When a 2D form of monoclinic MoVTe4 in Cm (2-layer slab) is calculated with mBEEF, the density of states within about 0.2 eV of the Fermi level is 0.488 states/eV per atom.

We ran GGA-PBEsol on cubic Sc6In2O in Fm-3m and found that its volume is 19.4 Å³ per atom.